[r²SCAN] 2H-CuScO₂ in P6₃/mmc, #194: shear modulus = 49 GPa, Young's modulus = 133 GPa
[r2SCAN+U] Rb₂V(PO₄)₂ in P1̄, #2, element: O: energy of a vacancy of O in a face = 4.68 eV
[r²SCAN] orthorhombic LaGaO3 in Pnma, (121) surface: ionization potential = 6.40 eV
[band alignment (HSE06, as a correction to r2SCAN+rVV10)] ordered Cs₁.₅K₀.₅TeO₃ in P321, #150, (011̄1) surface plane, against: Si (remark: about 0.6 eV less on a face of like energy): barrier for electrons from silicon by HSE06 at the most stable face = 4.14 eV
[r²SCAN] NaInSnO₄ (sodium indium tin oxide) in Pmc2₁, #26: bulk modulus = 125 GPa
[HSE] Sn₇OsSi₁₆O₄₈ in P2, #3: calculated band gap with spin-orbit coupling = 2.13 eV
[r²SCAN] Cd₂Sn₅Te₈ (cadmium tin telluride) in R3̄m, #166: calculated band gap = 0.00 eV
[r²SCAN] TiV₂W₄Tl intermetallic in I4/mmm, #139: net magnetic moment = 0.00 μB per atom